Computed values

Q: What does DFT (r2SCAN) give for TaO(AsO4) [Cmc21]?
A: The maximum electromechanical coupling coefficient k_t² is 0.4 %, the highest longitudinal piezoelectric charge constant is 2.4 pC/N, the maximum longitudinal piezoelectric constant e_33 is 0.28 C m⁻², the largest thin-film transverse piezoelectric coefficient e31,f is 0.31 C m⁻², the piezoelectric voltage coefficient g_33 along the direction of its maximum is 16.8 mV m/N and the maximum piezoelectric energy-harvesting FOM (e31,f)²/(ε_0ε_r) is 0.5 GPa.

Task: estimate the DFT (r2SCAN) result for Sr3Pd2S [Cmmm].
Answer: magnetic moment per atom 0.00 Bohr magnetons per atom

Task: estimate the DFT (r2SCAN) result for ZrCuSiAs-type LaMnAsO.
Answer: shear modulus G 43 GPa and Young's modulus 108 GPa

Q: What does Boltzmann equation in r2SCAN give for RbB2AsO6 [R-3, #148]?
A: The r2SCAN BTE coherent share of κ_lat at 300 K is 1.85 %, the κ_ph anisotropy ratio (max/min, 300 K, r2SCAN-BTE) is 4.97, the smallest principal value of the lattice thermal conductivity tensor at 300 K from the Boltzmann transport equation with r²SCAN is 2.40 W m-1 K-1, the mean relative phonon linewidth at 300 K (BTE, r2SCAN) is 0.97 % and the mean phonon thermal conductivity at 300 K calculated with the r2SCAN functional is 8.77 W m-1 K-1.